Simulation summary

Calculations on monoclinic rubidium dititanate [C2/m, #12] with hybrid DFT (HSE06) yield a calculated band-gap energy of 5.38 eV.
Calculations on tetragonal SnIrMg [P4/nmm, #129] with DFT (r2SCAN) yield a formation enthalpy of -0.39 eV per atom.
With r²SCAN+rVV10, we obtain for orthorhombic Be2Rb2O3 [Immm, #71] a formation enthalpy of -2.27 eV per atom.
Calculations on Na2ZrSe3 [C2/m] with hybrid DFT (HSE06) yield a calculated band-gap energy of 2.08 eV.